DFT results

[PBE] NiCu6 (space group C2/m): volume = 11.7 Å³ per atom